PBEsol ΔSCF on r2SCAN+rVV10 geometries predicts that a surface Hf atom (bonded to 7 O; 1.8 Å below the adsorbate-free surface's top heavy atom) beside intact adsorbed TaCl5 on surface-hydroxylated m-HfO$_2$(-111) (2.3 OH_t and 2.3 OH_br per nm²) (adsorption density 0.76 nm⁻²) (remark: its lab check passed, but had no case like this; its calibration, in a metal, may not carry over; a bond of the surface opens; less sure for a transition metal in a compound) has a core-level Hf 4f7/2 binding energy (from the vacuum level of the adsorbate-free surface, calibrated to one measured line) of 21.13 eV.